YLuNi8Cd2 [P-4m2, #115] by MACE-MPA-0 (machine-learned potential) => YNi4Cd–LuNi4Cd mixing energy (F-43m endmembers as reference) 0.005 meV/atom